Simulation summary

Crystal, System, Theory, Remark, Energy difference between the polarities (polarized up minus down) [J/m²]
"MFM capacitor at 0 V (ferroelectric: tetragonal P4mm PbTiO3 (001), both electrodes: Pt (001))", "17 cation planes thick, ending in PbO, fcc Pt strained to fit the film, abrupt single-domain model, with Ca in place of all the outermost cations at its top interface", RPBE on r²SCAN+rVV10 geometries, not checked against measurements, 1.57
shorted FeCAP made of (111)-oriented Pca21 Hf0.5Zr0.5O2 and Ru(0001) electrodes, "6 cation planes thick, ordered alloy, hcp Ru strained to fit the film, abrupt single-domain model, polarization counted from cubic fluorite, with W in place of all the outermost cations and 1 O added for each outermost cation at its top interface", PBEsol with a finer k-mesh on r²SCAN+rVV10 geometries, not checked against measurements, -0.34
a shorted capacitor of tetragonal (P4mm) KNbO3 (001) between Al(001) electrodes, "16 cation planes thick, ending in NbO2 below and KO above, fcc Al strained to fit the film, abrupt single-domain model", LDA on r²SCAN+rVV10 geometries, not checked against measurements; an electrode reconstructed, 0.06
tetragonal (P4mm) PbTiO3(001) sandwiched between RuO2-terminated SrRuO3(001) electrodes under short-circuit conditions, "17 cation planes thick, ending in PbO, cubic perovskite SrRuO3 strained to fit the film, abrupt single-domain model, with Sr in place of all the outermost cations at its top interface", LDA on r²SCAN+rVV10 geometries, not checked against measurements, -0.14
tetragonal (P4mm) BaTiO3(001) sandwiched between RuO2-terminated SrRuO3(001) electrodes under short-circuit conditions, "17 cation planes thick, ending in BaO, cubic perovskite SrRuO3 strained to fit the film, abrupt single-domain model, with Sr in place of all the outermost cations at its top interface", RPBE on r²SCAN+rVV10 geometries, not checked against measurements, -0.07
parallel-plate capacitor of wurtzite-type Al0.67Sc0.33N(0001) with both Al(111) plates grounded, "8 cation planes thick, ordered alloy with zigzag chains of the rarer cation, fcc Al strained to fit the film, abrupt single-domain model, with 1/3 N removed for each outermost cation at its top interface", LDA on r²SCAN+rVV10 geometries, not checked against measurements; an electrode reconstructed, 0.22
parallel-plate capacitor of wurtzite-type Al0.67Sc0.33N(0001) with both Pt(111) plates grounded, "8 cation planes thick, ordered alloy with zigzag chains of the rarer cation, fcc Pt strained to fit the film, abrupt single-domain model, with 1/3 N removed for each outermost cation at its top interface", RPBE on r²SCAN+rVV10 geometries, not checked against measurements, 0.62